Calculations on hafnium carbodiimide in Pbcn with r2SCAN yield an εs of 12.
With r2SCAN+SOC, we obtain for Ge1 Sn3 Te4 in R3m (remark: The undoped crystal's own electrons and holes change the coefficient by 10 μV/K or more up to 10¹⁸ per cm³ at 300 K, up to 10¹⁹ at 600 K and up to 10¹⁹ at 900 K, and the second set's often at heavier doping and lower temperature too. Those values hang on the gap, and on giving electrons and holes the same relaxation time. r2SCAN usually makes a gap too narrow. HSE06 gives these bands a gap of 0.17 eV) a Seebeck coefficient S (undoped, DOS scattering, 300 K) of 88 uV/K, a Seebeck coefficient S (undoped, DOS scattering, 600 K) of 100 uV/K and a Seebeck coefficient S (undoped, DOS scattering, 900 K) of 81 uV/K.
With r2SCAN+U, we obtain for Ni2 O4 Zn1 in I4_1/a a net magnetic moment μ of 0.3 μB per atom.
With r2SCAN and r2SCAN+rVV10, we obtain for BaSiS3 in C2/c an εs of 8.
Calculations on n-type carriers in Ba1 Lu2 O4 in Pnma with r2SCAN+SOC yield a thermopower at 600 K for a doping level of 1e+18 cm⁻³ of -536 uV/K, a thermopower at 600 K for a doping level of 1e+19 cm⁻³ of -339 uV/K, a thermopower at 600 K for a doping level of 1e+20 cm⁻³ of -157 uV/K and a thermopower at 600 K for a doping level of 1e+21 cm⁻³ of -41 uV/K.
Calculations on sodium yttrium bromide in P2_1/c with r2SCAN+rVV10 yield a highest phonon frequency ω_max of 241 cm^-1, a highest zone-center longitudinal optical phonon frequency of 241 cm^-1, a mean vibrational frequency of 108 cm^-1, a first-moment Debye temperature of 208 K, a largest gap in the phonon spectrum of 0 cm^-1 and a zero-point energy (ZPE) of 20.2 meV per atom.
With r2SCAN+rVV10 and r2SCAN, we obtain for Ba4OI6 in P63mc a strongest IR peak position of 290 cm^-1, an intensity of the strongest infrared line of 1040 km/mol, an IR intensity summed over all modes of 2265 km/mol and a maximum polar-mode LO frequency ωLO of 318 cm^-1.
Calculations on Cl1 Er1 O3 Se1 in Pnma with r2SCAN yield a heat capacity per unit mass at constant volume and 298 K of 0.365 J/(g K).